| Compound | Symmetry | Method | Result |
|---|---|---|---|
| triclinic C24H30Dy2O18P6 | P-1, No. 2 | r2SCAN+rVV10 | bulk modulus 19 GPa |
| cubic SnPdRb2Br6 | Fm-3m, No. 225 | r2SCAN+rVV10 | states at the Fermi level per eV per atom of its element (Pd 4d) 0.96; states at the Fermi level per eV per atom of its element (Sn 5s) 0.063; states at the Fermi level per eV per atom of its element (Sn 5p) 0.13; states at the Fermi level per eV per atom of its element (Br 4p) 0.11 |